Within rev-vdW-DF2, Sc2Ge2Se5 (P-3m1) is found to have a hole effective mass mh* harmonically averaged over directions of 0.672 m_e.

Within GFN1-xTB (tight binding), Al5P4As (I-4) is found to have a VRH shear modulus G of 36.47 GPa, a VRH Young's modulus of 93.16 GPa, a C11 of 110.0 GPa, a C12 of 45.30 GPa, a C13 of 53.71 GPa and a C33 of 102.0 GPa.

CsPt2Se3 (R-3m) (+1% biaxial strain in the (10-10) plane) was studied in LDA (remark: doubtful), where its average electron effective mass equals 0.36 m_e.

Within PBE, NbTa3O8 (P4/mmm) (remark: without LO-TO splitting) is found to have a highest Γ-point phonon frequency of 566 cm⁻¹.

Within r²SCAN, Sc4In3N7 (R-3m) (R-3m order with 14% unlike pairs) (remark: doubtful: it includes the strain energy of another functional's geometry) is found to have a total-energy difference E − E(ordered R3m) of -7.014 meV per atom.

MoCo3GeSi3 (R3) was studied in LAK (remark: doubtful: it includes the strain energy of another functional's geometry), where its heat of formation equals 0.0 eV/atom.

orthorhombic tridymite (silica) (C2221) (+0.75% uniaxial strain along [100]) was studied in PBEsol+D3, where its energy difference ΔE with respect to the unstrained lattice equals 0.141 meV per atom and its uniaxial stress (+ tensile, − compressive) equals 0.360 GPa.

Within PBE, Y4AsO4Cl (P2/m) is found to have a computed bandgap of 0.9 eV.

cubic CsO4Cl (F-43m) (+3.6% biaxial strain in the (111) plane) was studied in RPBE, where its energy difference ΔE with respect to the unstrained lattice equals 1.806 meV per atom and its average of the two in-plane principal stresses (tension taken as positive) equals 0.344 GPa.

Y2CdS4 thiospinel (+1.5% biaxial strain in the (001) plane) was studied in PET-OMat-S (machine-learned potential), where its cell volume per atom equals 26 A^3/atom.

Within GFN1-xTB (tight binding), ordered PbS0.25Se0.5Te0.25 (R3m) (+1% biaxial strain in the (0001) plane) is found to have a cell volume per atom of 26 A^3/atom.

Within PBE, TiNbN2 (P4/mmm) (-0.8% uniaxial strain along [001]) is found to have a computed bandgap of 0.0 eV.